DFT results

monoclinic ZrO2 [P21/c], C on O's site next to Ge on Zr's site, charge +1, spin 1/2, on the O site with 4 Zr at a mean 2.21 Å, about C1 symmetry, nucleus: Zr with 7 O at 2.02 to 2.33 Å, 3.24 Å from the atom with the most spin
functional: HSE06
remark: this charge is never the stable one; the isotropic part is numerically unsure by about 3 MHz; the isotropic part lacks core polarization
⁹¹Zr isotropic hyperfine coupling constant: -7.96 MHz

monoclinic hafnia, zirconium-indium pair (Zr_Hf–In_Hf), charge 0, spin 1/2, about C1 symmetry, nucleus: Zr with 7 O at 2.02 to 2.27 Å, part of the defect, 3.87 Å from the atom with the most spin
functional: HSE06
remark: the isotropic part is numerically unsure by about 3 MHz; the isotropic part lacks core polarization
⁹¹Zr isotropic hyperfine coupling constant: 0.39 MHz

ordered Hf₀.₅Zr₀.₅O₂ [Pc], carbon-carbon pair (C_O–C_O), polar orthorhombic phase, Hf and Zr in alternate (001) planes, charge -1, spin 1/2, on the O site with 2 Hf and 2 Zr at a mean 2.19 Å and the O site with 2 Hf and 2 Zr at a mean 2.19 Å, about C1 symmetry, nucleus: Zr with 6 O at 2.04 to 2.76 Å and 2 C at 2.17 to 2.21 Å, 2.21 Å from the atom with the most spin
functional: PBEsol on HSE06 geometries
remark: hardly checked against measurements for such a metal; this charge is never the stable one; the isotropic part is numerically unsure by about 3 MHz; the isotropic part lacks core polarization
⁹¹Zr isotropic hyperfine coupling constant: 9.12 MHz

cubic yttria [Ia-3], vacancy-zirconium pair (V_Y–Zr_Y), charge -1, spin 1/2, on the Y site with 6 O at a mean 2.28 Å and the Y site with 6 O at a mean 2.28 Å, about C1 symmetry, nucleus: Zr with 6 O at 1.98 to 2.28 Å, part of the defect, 5.71 Å from the atom with the most spin
functional: DD-PBE0 on HSE06 geometries
remark: this charge is never the stable one; the isotropic part is numerically unsure by about 3 MHz; the isotropic part lacks core polarization
⁹¹Zr isotropic hyperfine coupling constant: 0.01 MHz

ZrSiO4 [I41/amd], vacancy of O next to a vacancy of O, charge -1, spin 1/2, about C2 symmetry, nucleus: Zr with 6 O at 2.23 to 2.32 Å, with the most spin
functional: HSE06
remark: hardly checked against measurements for such a metal; this charge is never the stable one; much of the isotropic part may be the PAW potential's error; the isotropic part is numerically unsure by about 3 MHz; the orbital term is left out, and may be large; the isotropic part lacks core polarization
⁹¹Zr isotropic hyperfine coupling constant: 125 MHz